CaZnSb2 (I4/mmm); PET-OMAD-S (machine-learned potential); volume per atom 24.6 Å³/atom
tetragonal MnCu14Sn (No. 123); HSE06; volume per atom 12.9 Å³/atom
rhombohedral Sr2La2CoW2O12 (No. 166); HSE06; largest on-site spin moment 0.967 μB
cubic Sc3InO (No. 221); MS1; electronic density of states near the Fermi level (within about 0.2 eV) 0.718 states/eV per atom